DFT results

Q: What does HSE06 give for rhombohedral ordered Mg0.4Zn0.6S0.2Se0.8(11-20) surface (R3m, #160) (8.0 Å thick layer)?
A: The theoretical minimum direct energy gap is 3.270 eV.

Task: estimate the MACE-MPA-0 (machine-learned potential) result for orthorhombic Ag2SbSeTe2(010) surface (Cmc21, #36) (10.8 Å thick layer).
Answer: E_surf 0.1 J/m2

Q: What does HSE06 give for a neutral yttrium-site vacancy (V_Y) in tetragonal YSc4 intermetallic (I4/mmm, #139) (25-atom supercell)?
A: The density of states within about 0.4 eV of the Fermi energy is 1.424 states/eV per atom.

Task: estimate the vdW-DF3-opt2 result for the (11-20) facet of rhombohedral Ca4La intermetallic (R-3m, #166) (7.6 Å thick layer) (remark: doubtful: it includes the strain energy of another functional's geometry).
Answer: E_surf 0.6 J/m2